First-principles data

isolated system of one neutral boron atom and one neutral lanthanum atom, lowest-energy electronic solution found, interaction potential in units of the bare nucleus–nucleus Coulomb energy by scalar-relativistic r2SCAN (remark: not checked against measurements) => V(r)/[Z₁Z₂e²/(4πε₀r)] at a separation of 0.15 Å 0.338, V(r)/[Z₁Z₂e²/(4πε₀r)] at a separation of 0.2 Å 0.261, V(r)/[Z₁Z₂e²/(4πε₀r)] at a separation of 0.25 Å 0.201, V(r)/[Z₁Z₂e²/(4πε₀r)] at a separation of 0.3 Å 0.159, V(r)/[Z₁Z₂e²/(4πε₀r)] at a separation of 0.35 Å 0.129, V(r)/[Z₁Z₂e²/(4πε₀r)] at a separation of 0.4 Å 0.106